DFT (r2SCAN) run on SrCuGa (P6̄2m) finished: ρ × λ (worst axis) = 17.2 ×10⁻¹⁶ Ω m²
hybrid DFT (HSE06) run on NiPd₆Pt (P4/mmm) finished: calculated band-gap energy = 0.00 eV
DFT (r2SCAN) run on Ti₄NbFe₅ (P4/mmm) finished: minimum titanium–iron bond distance d_min = 2.55 Å, minimum niobium–iron bond distance d_min = 2.64 Å
DFT (r2SCAN) run on Y₂InAl (P4/mmm) finished: V_zz at the Y nucleus = 0.12 ×10²¹ V/m², Y-site field-gradient asymmetry parameter = 0.00, V_zz at the In nucleus = -0.37 ×10²¹ V/m², In-site field-gradient asymmetry parameter = 0.00, In quadrupolar coupling constant C_Q (absolute value) = 6.87 MHz, frequency of the uppermost In NQR line = 1.14 MHz
DFT (r2SCAN) run on Ti₆Fe₅Co (Cmmm) finished: spontaneous magnetization = 0.080 T, spin polarisation P(E_F) = 53 %
r2SCAN+U+rVV10 run on LaAg2MnCl8 (P-1) finished: electron density-of-states effective mass = 5.7 m₀, N_c at 300 K = 3.4e+20 cm^-3, energy of the next same-spin conduction band above the lowest conduction band = 2.95 eV, separation between E_c↑ and E_c↓ = 2.50 eV, hole effective mass m_h* = 3.3 m₀, density-of-states mass m_d* for holes = 2.8 m₀
DFT (r2SCAN) run on SrYPt2 (P4/mmm) finished: heat of formation = -1.09 eV atom⁻¹
r2SCAN + SOC run on RbKLi₂S₂ (P4mm) finished: band gap E_g including spin-orbit coupling (r2SCAN) = 3.46 eV